low-cristobalite SiO2 (101) facet terminated by single silanols at 4.9/nm², C atom (in C2H6GaO; bonded to 2 H, C and Ga) of the adsorbed product of the step O-GaEt2* + H2O → O-GaEt(OH)* + C2H6 (earlier: GaEt3 binds at O-H and loses Et as C2H6), adsorbed at an areal density of 0.61/nm²
functional: r2SCAN ΔSCF on r2SCAN+rVV10 geometries
remark: not checked against measurements; the product may have lower forms
core-level C 1s binding-energy shift (relative to C bonded to 2 H, C and Ga in gaseous GaEt3): 0.50 eV
initial-state part of the C 1s shift (relative to C bonded to 2 H, C and Ga in gaseous GaEt3): 0.99 eV
final-state (screening) part of the C 1s shift (relative to C bonded to 2 H, C and Ga in gaseous GaEt3): -0.49 eV